Simulation summary

crystal, symmetry, system, theory, result
Ti2CSn MAX phase, -, -, GGA-PBE, D(E) averaged from about 0.2 eV below to about 0.2 eV above EF 0.446 states/eV per atom
WSeTe, -, "free-standing 2D crystal, uniaxial ε = +1.5% along the shortest lattice translation", GGA-PBE, D(E) averaged from about 0.2 eV below to about 0.2 eV above EF 0.226 states/eV per atom; strain energy per atom 1.353 meV atom⁻¹; 2D uniaxial stress σ (positive in tension) 0.946 N/m
TiMoCN, P3m1, "+1% uniaxial strain along [1-100], other dimensions held", GGA-PBE, D(E) averaged from about 0.2 eV below to about 0.2 eV above EF 0.374 states/eV per atom; strain energy per atom 1.550 meV atom⁻¹; uniaxial normal stress (compression negative) 5.000 GPa
ThCu2Sn2, P4/nmm, -1% equibiaxial strain in (001), r²SCAN, D(E) averaged from about 0.2 eV below to about 0.2 eV above EF 0.229 states/eV per atom; strain energy per atom 1.394 meV atom⁻¹; mean biaxial stress (tension positive) -1.333 GPa
VPtTe4, P2/m, at 6 GPa, r2SCAN+rVV10, D(E) averaged from about 0.2 eV below to about 0.2 eV above EF 0.404 states/eV per atom; spin polarization ratio near the Fermi energy 24.80 %; highest spin magnetic moment among all atomic sites 1.804 μ_B
Si4C3Ge, Amm2, uniaxial [010] strain of +0.8%, LAK, D(E) averaged from about 0.2 eV below to about 0.2 eV above EF 0.090 states/eV per atom
RuCoNi2Al4, R-3m, -, revPBE, D(E) averaged from about 0.2 eV below to about 0.2 eV above EF 0.451 states/eV per atom; spin polarization ratio near the Fermi energy 12.70 %; highest spin magnetic moment among all atomic sites 0.774 μ_B
MoVTe4, P-6m2, -, WC, D(E) averaged from about 0.2 eV below to about 0.2 eV above EF 0.224 states/eV per atom; spin polarization ratio near the Fermi energy -32.65 %; highest spin magnetic moment among all atomic sites 1.077 μ_B
CrB4, Immm, -, WC, D(E) averaged from about 0.2 eV below to about 0.2 eV above EF 0.106 states/eV per atom
SnSi3Ge4, Cm, "+1.5% biaxial strain in the (100) plane, other dimensions held", GGA-PBEsol, D(E) averaged from about 0.2 eV below to about 0.2 eV above EF 0.050 states/eV per atom; strain energy per atom 5.420 meV atom⁻¹; mean biaxial stress (tension positive) 2.486 GPa
PdCoNi6, P4/mmm, -, PW91, D(E) averaged from about 0.2 eV below to about 0.2 eV above EF 1.312 states/eV per atom; spin polarization ratio near the Fermi energy -75.92 %; highest spin magnetic moment among all atomic sites 1.798 μ_B
WSnS2Se2, Cm, -, optB88-vdW, D(E) averaged from about 0.2 eV below to about 0.2 eV above EF 0.287 states/eV per atom
Pt3PdGeSi3, Pm, -1% equibiaxial strain in (100), GGA-PBE, D(E) averaged from about 0.2 eV below to about 0.2 eV above EF 0.248 states/eV per atom; strain energy per atom 2.318 meV atom⁻¹; mean biaxial stress (tension positive) -2.409 GPa
Zr3Ti3In2C2, P-4m2, +1.5% equibiaxial strain in (001), r²SCAN, D(E) averaged from about 0.2 eV below to about 0.2 eV above EF 0.651 states/eV per atom
PbSnPCl, R3m, -, GGA-PBE, D(E) averaged from about 0.2 eV below to about 0.2 eV above EF 0.066 states/eV per atom
Tl, Fm-3m, -, GGA-PBEsol, D(E) averaged from about 0.2 eV below to about 0.2 eV above EF 0.568 states/eV per atom; Drude plasma energy ħω_p averaged over directions 9.184 eV; mean ρ0 × λ over crystal directions 7.877 10⁻¹⁶ Ω m²
TaVS5, I4mm, at 0.5 GPa, PW91, D(E) averaged from about 0.2 eV below to about 0.2 eV above EF 0.592 states/eV per atom
Hf2TiMoN4, P4mm, at 9 GPa, r²SCAN, D(E) averaged from about 0.2 eV below to about 0.2 eV above EF 0.451 states/eV per atom
RhCu3, Cmmm, -, LAK, D(E) averaged from about 0.2 eV below to about 0.2 eV above EF 0.666 states/eV per atom; Fermi-surface average of vF 4.145 10⁵ m/s
HfNb2N3, I4/mmm, -, GGA-PBEsol, D(E) averaged from about 0.2 eV below to about 0.2 eV above EF 0.408 states/eV per atom
LiMo3Se6, P-3m1, -, LDA, D(E) averaged from about 0.2 eV below to about 0.2 eV above EF 0.535 states/eV per atom
PtCoNi6, R-3m, -, GGA-PBE, D(E) averaged from about 0.2 eV below to about 0.2 eV above EF 1.478 states/eV per atom; spin polarization ratio near the Fermi energy -61.49 %; highest spin magnetic moment among all atomic sites 1.928 μ_B
Sn2CTe2, I4/mmm, -, LDA, D(E) averaged from about 0.2 eV below to about 0.2 eV above EF 0.385 states/eV per atom
TiNb, R-3m, -, rev-vdW-DF2, D(E) averaged from about 0.2 eV below to about 0.2 eV above EF 1.595 states/eV per atom; Fermi-surface average of vF 4.113 10⁵ m/s